{"formula": "PbAs₂I₈", "sg": "P1̄", "xc": "r2SCAN+rVV10", "ΔEf [eV atom⁻¹]": -0.32}
{"formula": "C₉H₁₃EuN₄O₉", "sg": "P1̄", "xc": "r2SCAN+rVV10", "O 2p electron count per atom (filled states)": 4.8, "mean energy of the filled oxygen 2p states measured from the Fermi level [eV]": -3.87, "N 2p electron count per atom (filled states)": 3.3, "mean energy of the filled nitrogen 2p states measured from the Fermi level [eV]": -4.05, "H 1s electron count per atom (filled states)": 0.4, "mean energy of the filled hydrogen 1s states measured from the Fermi level [eV]": -6.77}
{"formula": "SrAl₂O₇B₂", "sg": "R32", "xc": "r2SCAN shifted to the HSE06 gap", "ordinary refractive index at 589 nm": 1.55, "refractive index at 589 nm for light polarized along c": 1.51}
{"formula": "Ir₈LaCa₃", "sg": "P3m1", "xc": "DFT-r2SCAN", "average QTAIM atomic volume of Ca [Å³]": 12.0, "average QTAIM atomic volume of La [Å³]": 18.7, "average QTAIM atomic volume of Ir [Å³]": 20.3}
{"formula": "HgLiRbSe₂", "sg": "I4̄m2", "xc": "r2SCAN+rVV10", "mean atomic volume [Å³ per atom]": 26.4}
{"formula": "BiY₅S₄", "sg": "C2/m", "xc": "DFT-HSE06", "computed band gap including spin-orbit coupling [eV]": 0.00}
{"formula": "InRhRuSc", "sg": "F4̄3m", "xc": "DFT-r2SCAN", "real part of the dielectric function at 633 nm": -0.21, "imaginary part of the relative permittivity at 633 nm": 15}
{"formula": "Ru₃Cr", "sg": "P6₃/mmc", "xc": "DFT-r2SCAN", "average QTAIM atomic volume of Cr [Å³]": 9.6, "average QTAIM atomic volume of Ru [Å³]": 14.7}
{"formula": "SnCoO₃", "sg": "R3̄", "xc": "r2SCAN+U", "average electron effective mass [m_e]": 0.29}
{"formula": "AlFeTi₂", "sg": "P4/mmm", "xc": "DFT-r2SCAN", "mean atomic volume [Å³ per atom]": 14.8}
{"formula": "Sc5Pt4Cu", "sg": "P4/mmm", "xc": "DFT-r2SCAN", "reflectance (λ = 450 nm) [%]": 21, "reflectance (λ = 550 nm) [%]": 47, "reflectance (λ = 633 nm) [%]": 63, "reflectance (λ = 650 nm) [%]": 65}
{"formula": "MnCdH₂Cl₈", "sg": "C2/m", "xc": "DFT-HSE06", "maximum absolute site-projected moment within Mn spheres [μ_B]": 3.17}
{"formula": "Cr4TiTe8", "sg": "P-3m1", "xc": "r2SCAN + spin-orbit coupling", "magnetocrystalline anisotropy K [MJ/m³]": 0.86, "magnetic anisotropy energy (MAE) [meV per magnetic atom]": 0.44, "magnetic anisotropy field HK [T]": 5.3, "dimensionless magnetic hardness (κ)": 2.56, "upper bound on (BH)_max [kJ/m³]": 33, "spin magnetization μ₀M [T]": 0.41}
{"formula": "PuScF₆", "sg": "Fm3̄m", "xc": "r2SCAN+U", "Sc–F nearest-neighbor distance [Å]": 2.02, "Pu–F nearest-neighbor distance [Å]": 2.30}
{"formula": "Ir₂LaGeP", "sg": "P4/nmm", "xc": "DFT-r2SCAN", "Ir–P nearest-neighbor distance [Å]": 2.32, "Ir–Ge nearest-neighbor distance [Å]": 2.52, "La–Ir nearest-neighbor distance [Å]": 3.16}
{"formula": "NpMg₃Li₂S₆", "sg": "C2/m", "xc": "DFT-HSE06", "computed Eg [eV]": 2.90}
{"formula": "La6Ge2SiSe3", "sg": "C2/m", "xc": "r2SCAN+rVV10", "remark": "metallic, and in good metals electrons carry most of the heat", "bulk modulus divided by modulus of rigidity": 1.73, "longitudinal sound velocity vL [km/s]": 4.38, "transverse speed of sound [km/s]": 2.51, "average sound velocity [km/s]": 2.78, "Debye temperature (ΘD) [K]": 268, "glass limit of κ_lat [W/mK]": 0.54}
{"formula": "AlPd₄MgSc₂", "sg": "P4/mmm", "xc": "DFT-r2SCAN", "ωp [eV]": 5.85, "root mean square (RMS) electron velocity on the Fermi surface [×10⁵ m/s]": 6.45, "bulk resistivity × electron mean free path [×10⁻¹⁶ Ω m²]": 9.62, "smallest intraband plasma frequency [eV]": 5.75, "maximum plasma frequency [eV]": 5.91, "resistivity × MFP along the best axis [×10⁻¹⁶ Ω m²]": 9.59}
{"formula": "ZrSe₂Cl₁₂", "sg": "Fdd2", "xc": "DFT-HSE06", "computed minimum direct band gap [eV]": 4.12, "computed band gap including spin-orbit coupling [eV]": 4.02}
{"formula": "Sn₂Au₂PtSb₂", "sg": "C2/m", "xc": "DFT-r2SCAN", "Sn 5p electron count per atom (filled states)": 2.5, "mean energy of the filled tin 5p states measured from the Fermi level [eV]": -3.63, "Sb 5s electron count per atom (filled states)": 1.8, "mean energy of the filled antimony 5s states measured from the Fermi level [eV]": -9.58, "Sb 5p electron count per atom (filled states)": 3.4, "mean energy of the filled antimony 5p states measured from the Fermi level [eV]": -3.55}
{"formula": "OsNaRbF₆", "sg": "P312", "case": "189Os Mössbauer effect", "xc": "DFT-r2SCAN", "Os Mössbauer isomer shift with respect to the ¹⁸⁹Ir source [mm/s]": 1.53}
{"formula": "alpha-MoCuO₄", "xc": "DFT-r2SCAN", "bulk modulus divided by modulus of rigidity": 2.52, "longitudinal sound velocity vL [km/s]": 4.45, "transverse speed of sound [km/s]": 2.27, "average sound velocity [km/s]": 2.54, "Debye temperature (ΘD) [K]": 311, "glass limit of κ_lat [W/mK]": 0.84}
{"formula": "BaCa5Te6", "sg": "C2/m", "xc": "r2SCAN+rVV10", "E above hull [meV per atom]": 25, "cohesive energy per atom [eV atom⁻¹]": 4.29, "ρ [g/cc]": 4.51, "formation energy with SOC [eV atom⁻¹]": -1.924}
{"formula": "Hf₅ScC₆", "sg": "C2/m", "xc": "DFT-r2SCAN", "Im ε_inter at ħω = 3 eV": 8.1, "Im ε_inter at ħω = 5 eV": 7.1}